Computed values

a single Al adatom on monolayer MoSe2 (adsorption only, no surface reaction) was studied in HSE06+D3(BJ)//r2SCAN+rVV10 (remark: the same calculation in r2SCAN+rVV10 missed its lab check), where its atomic binding energy to the surface, referenced to the atom in vacuum (positive if bound) equals 1.66 eV.
Within r2SCAN+rVV10, a single Pd adatom on Ag(111) (unreacted with the surface) (remark: this method missed its lab check) is found to have an atomic binding energy to the surface, referenced to the atom in vacuum (positive if bound) of 3.07 eV.
a single In adatom on β-Si3N4(10-10) with 4.5 NH2 and 4.5 NH per nm² (adsorption only, no surface reaction) was studied in rev-vdW-DF2 (remark: the same calculation in r2SCAN+rVV10 missed its lab check), where its atomic binding energy to the surface, referenced to the atom in vacuum (positive if bound) equals 0.78 eV.
Within rev-vdW-DF2, a single Mo adatom on Si(100)-(2×1), with one OH and one H on each dimer, and every OH on the same side of the row (including reactions with the surface) (remark: the same calculation in r2SCAN+rVV10 missed its lab check; may include a change of the surface itself; an atom lies within the surface; it reacts with the surface, and a lower structure may well be missing) is found to have an atomic binding energy to the surface, referenced to the atom in vacuum (positive if bound) of 4.33 eV.